{"compound": "a-InGaZnO₄ (cooling rate 270 K/ps)", "system": "O atom (neighbours Ga at 1.89 Å (which has 4 O), Zn at 2.06 Å (4 O), In at 2.27 Å (4 O), In at 2.45 Å (5 O); 2.45 Å from the defect) at an O vacancy (charge +1; the missing O was bonded to 3 In and 1 Ga; nearest metals In at 1.5 Å, In at 2.1 Å, In at 2.4 Å, Ga at 2.8 Å and In at 3.6 Å)", "method": "LAK on r²SCAN geometries", "remark": "a learned potential made the glass; this form is never the stable one in HSE06", "integrated s spin density within the atom's PAW sphere [electrons]": 0.006, "p contribution to the atom's net spin in its projector augmented-wave (PAW) sphere [electrons]": 0.036}